First-principles data

Compound & Case & Theory & Mean atomic charge of Nb from Bader analysis [e] & Mean atomic charge of Zr from Bader analysis [e] & Mean atomic charge of Ca from Bader analysis [e] & Mean atomic charge of O from Bader analysis [e] \\
\hline
(Ca, Nb):ZrO2, antipolar orthorhombic Pbca, Ca/(all cations) = 3.12%, Nb/(all cations) = 6.25% & relaxed lattice parameters and positions (zero stress), one Zr29Nb2CaO64 SQS, no configurational averaging & r2SCAN+rVV10 & 2.88 & 2.69 & 1.58 & -1.33 \\